First-principles data

wurtzite aluminum antimonide, biaxial ε∥ = -0.5%, (11-20) plane | DFT (PBE) | lattice constant a 4.382 Å | lattice constant c 7.196 Å | density 4.112 g/cm³ | mean distance to the nearest neighbour 2.687 Å | shortest distance from Al to its first shell of neighbours 2.687 Å | longest distance from Al to its first shell of neighbours 2.697 Å; vs measured: unstrained AlSb (cubic, F-43m): density 4.26 g/cm³ (298 K)
TiMo2SnS8 in C2/m, -0.8% biaxial strain in the (001) plane | PET-OMat-S (machine-learned potential) | volume 20.8 Å³/atom
rhombohedral PbCdSe2 in #160 | DFT (LDA) | mean electron mass 0.45 m_e
platinum diselenide, atomically thin sheet | DFT (r2SCAN) | electron affinity 4.37 eV